Calculated properties

r²SCAN gives RbBi(SCN)<sub>4</sub> in P2<sub>1</sub>2<sub>1</sub>2 a rms displacement at 298 K (S, a) of 0.182 Å, a rms displacement at 298 K (S, b) of 0.169 Å and a rms displacement at 298 K (S, c) of 0.174 Å.
r²SCAN+rVV10 predicts that BaYAgTe<sub>2</sub>S in Cmcm has a rms displacement at 298 K (Y, a) of 0.088 Å, a rms displacement at 298 K (Y, b) of 0.099 Å, a rms displacement at 298 K (Y, c) of 0.101 Å, a rms displacement at 298 K (Te, a) of 0.099 Å, a rms displacement at 298 K (Te, b) of 0.095 Å and a rms displacement at 298 K (Te, c) of 0.096 Å.
r²SCAN gives grandidierite (MgAl<sub>3</sub>SiO<sub>6</sub>(BO<sub>3</sub>)) a rms displacement at 298 K (Mg, a) of 0.068 Å, a rms displacement at 298 K (Mg, b) of 0.067 Å, a rms displacement at 298 K (Mg, c) of 0.073 Å, a rms displacement at 298 K (Al, a) of 0.065 Å, a rms displacement at 298 K (Al, b) of 0.056 Å and a rms displacement at 298 K (Al, c) of 0.056 Å.
r²SCAN gives Nd3CuSiS7 in P63 a rms displacement at 298 K (S, c) of 0.089 Å and a rms displacement at 298 K (S, perpendicular to c) of 0.086 Å.
r²SCAN+U predicts that double perovskite WMnCa₂O₆ has a rms displacement at 298 K (W, a) of 0.060 Å, a rms displacement at 298 K (W, b) of 0.058 Å, a rms displacement at 298 K (W, c) of 0.059 Å, a rms displacement at 298 K (O, a) of 0.085 Å, a rms displacement at 298 K (O, b) of 0.084 Å and a rms displacement at 298 K (O, c) of 0.087 Å.
r²SCAN gives ferroelectric strontium bismuth niobium oxide a rms displacement at 298 K (Nb, a) of 0.074 Å, a rms displacement at 298 K (Nb, b) of 0.059 Å, a rms displacement at 298 K (Nb, c) of 0.059 Å, a rms displacement at 298 K (O, a) of 0.096 Å, a rms displacement at 298 K (O, b) of 0.095 Å and a rms displacement at 298 K (O, c) of 0.094 Å.
r²SCAN predicts that Mg<sub>3</sub>(BO<sub>3</sub>)F<sub>3</sub> in P6<sub>3</sub>/m has a rms displacement at 298 K (Mg, c) of 0.072 Å, a rms displacement at 298 K (Mg, perpendicular to c) of 0.073 Å, a rms displacement at 298 K (B, c) of 0.070 Å, a rms displacement at 298 K (B, perpendicular to c) of 0.063 Å, a rms displacement at 298 K (O, c) of 0.083 Å and a rms displacement at 298 K (O, perpendicular to c) of 0.067 Å.
r²SCAN gives BaCdAs<sub>2</sub>O<sub>7</sub> in P-1 a rms displacement at 298 K (Ba, a) of 0.115 Å, a rms displacement at 298 K (Ba, b) of 0.093 Å, a rms displacement at 298 K (Ba, c) of 0.094 Å, a rms displacement at 298 K (Cd, a) of 0.087 Å, a rms displacement at 298 K (Cd, b) of 0.135 Å and a rms displacement at 298 K (Cd, c) of 0.089 Å.
r²SCAN predicts that AgTiTeO<sub>6</sub> in C2/c has a rms displacement at 298 K (Te, a) of 0.065 Å, a rms displacement at 298 K (Te, b) of 0.070 Å, a rms displacement at 298 K (Te, c) of 0.078 Å, a rms displacement at 298 K (O, a) of 0.086 Å, a rms displacement at 298 K (O, b) of 0.089 Å and a rms displacement at 298 K (O, c) of 0.093 Å.
r²SCAN gives lithium trihydrogen selenite in Pc a rms displacement at 298 K (Se, a) of 0.111 Å, a rms displacement at 298 K (Se, b) of 0.104 Å, a rms displacement at 298 K (Se, c) of 0.103 Å, a rms displacement at 298 K (O, a) of 0.133 Å, a rms displacement at 298 K (O, b) of 0.137 Å and a rms displacement at 298 K (O, c) of 0.124 Å.
r²SCAN predicts that europium(II) chloride fluoride in P4/nmm has a rms displacement at 298 K (Eu, c) of 0.098 Å, a rms displacement at 298 K (Eu, perpendicular to c) of 0.090 Å, a rms displacement at 298 K (Cl, c) of 0.107 Å, a rms displacement at 298 K (Cl, perpendicular to c) of 0.110 Å, a rms displacement at 298 K (F, c) of 0.106 Å and a rms displacement at 298 K (F, perpendicular to c) of 0.102 Å.
r²SCAN gives SrMgO2 in Pnma a rms displacement at 298 K (O, a) of 0.091 Å, a rms displacement at 298 K (O, b) of 0.080 Å and a rms displacement at 298 K (O, c) of 0.082 Å.